First-principles data

- amorphous ternary oxide containing indium and gallium in a mole ratio of 1 to 2, 12 O atoms (those within 4 Å of the defect) at an O vacancy (charge +2; the missing O was bonded to 3 Ga; nearest metals Ga at 1.9 Å, Ga at 2.1 Å, Ga at 2.4 Å, Ga at 3.1 Å and In at 3.3 Å): r2SCAN (remark: not checked against measurements; a learned potential made the glass; without the cell's charged background, about 0.2 eV higher per unit of positive charge) average defect-induced change in the initial-state O 1s binding energy of the same atoms 0.20 eV
- amorphous indium gallium zinc oxide with an atomic ratio of In:Ga:Zn = 2:1:2, O atom (bonded to 2 In and 1 Ga; 3.39 Å from the defect) at interstitial H (charge -1; as a hydroxyl; nearest metals In at 2.6 Å, In at 2.6 Å, Zn at 2.8 Å, In at 2.9 Å and Zn at 3.1 Å): LAK on r2SCAN geometries (remark: such values missed their lab check; a learned potential made the glass; it may ionize in a larger cell; metals trap two of the electrons, and in HSE06 such forms are almost never as stable as charge +1) oxygen-17 quadrupolar coupling C_Q 4.00 MHz
- bare β-Si3N4(0001), N atom (in C8H19N2Si; bonded to C and Si, and to Si of the surface; N-C 1.49 Å, N-Si 1.75 Å, N-surface Si 1.71 Å) of reacted SiH2(NHtBu)2 (split into C8H19N2Si (on N and Si), H (on Si) and 2 × H (on N)), coverage 0.67 per nm²: PBEsol ΔSCF on r2SCAN+rVV10 geometries (remark: its lab check passed, but had no case like this; the surface is metastable, as it has a lower form; other products may be lower) N 1s core-level binding energy (CLBE, from the surface's pre-adsorption vacuum level, aligned to one measured peak) 403.19 eV, XPS chemical shift of N 1s from the substrate component 0.38 eV
- MoSSe/MoSSe bilayer whose lower layer has its Se side up and upper layer its Se side down (S-Mo-Se then Se-Mo-S from the bottom), sliding from AbA BcB to AbA CaC, out-of-plane pressure of 8 GPa, stacking labeled bottom to top, anions in uppercase: optB86b-vdW (remark: the same calculation in r2SCAN+rVV10 missed its lab check; sensitive to the choice of valence shells) shear domain wall width (Frenkel-Kontorova model) 1.97 nm
- corundum (Al₂O₃), nearest-neighbor Y_Al–Zr_Al pair, charge 0, spin 1/2, about C3 symmetry, nucleus: O with 4 Al at 1.86 to 1.99 Å, 3.39 Å from the atom with the most spin, mean of 3 alike: DD-PBE0 on HSE06 geometries isotropic hyperfine parameter a for ¹⁷O -2.33 MHz, uniaxial hyperfine constant b of the oxygen-17 nucleus (A∥ = a + 2b) -0.54 MHz, ¹⁷O nuclear quadrupole coupling e²Qq/h 2.22 MHz, net spin within the atom's Voronoi cell 0.008 electrons
- Y on Ta's site in amorphous Ru37Ta37N26, mean over sites: RPBE on r2SCAN geometries (remark: not checked against measurements; a learned potential made the glass; some hops differ from the host atom's; only 2 sites gave a value; sites were chosen for an easy hop of the host's atom) dopant–vacancy pair binding energy, adjacent Ta vacancy, positive if attractive 0.01 eV, vacancy-mechanism activation energy referenced to Ta self-diffusion, ΔEm − Eb with Eb positive for attraction -1.10 eV
- CF₂CCHC(CF₂)OH on the Al/Cu-terminated (101) facet of the θ phase of CuAl₂: rev-vdW-DF2 (remark: this method missed its lab check) adsorption energy (negative values indicate binding) -2.30 eV, E_f (vs. H₂O(g), CH₄(g), HF(g), H₂(g)) 9.01 eV
- α-cristobalite SiO₂(101) with a single-silanol density of 4.9 nm⁻², band of the bend of OH bonded to Si (mixed with the motion of the slab's own bonds; the lower in wavenumber of 2 such; one mode per cell) at the reacting site after the step O-SiMe3* + ZnEt2 → O-ZnEt* + SiMe3Et (earlier: SiMe3(NMe2) binds at O-H and loses NMe2 as HNMe2), in-plane cell area of 1.6 nm²: PBEsol (remark: such values missed their lab check in r2SCAN+rVV10; the product may have lower forms; less sure, as it couples to atoms that were held) ω_harm 847 cm-1